Calculated properties

Q: What does r2SCAN give for a Zn_{Ga} center in Ag2GaGeTe4 (space group #82) (substituted fraction x = 1/4)?
A: The a is 6.391 Å, the unit-cell edge length c is 12.34 Å, the average bond length at the dopant site (4 nearest neighbors) is 2.645 Å and the relative change in volume per atom is -1.107 %.

Q: What does r2SCAN give for Cu2InAlS3Se (space group P1)?
A: The a is 5.474 Å, the b-axis lattice constant is 5.479 Å and the unit-cell edge length c is 6.693 Å.